Calculated properties

We ran RPBE on Ir (iridium) in Fm-3m (under (001)[110] shear, all other stress components relaxed) (remark: not checked against measurements; in r2SCAN an instability sets in before the peak) and found that its engineering shear strain at the peak stress is 17.5 %.
When a peroxide-type STH defect (q = +2) in a-InGaZnO (In/Ga/Zn = 3/1/2) (sites at the valence band top, averaged) is calculated with HSE06 (relaxed in HSE06) (remark: a learned potential made the glass; not checked against measurements, and a related check on crystals missed), the effective correlation energy U is -0.48 eV.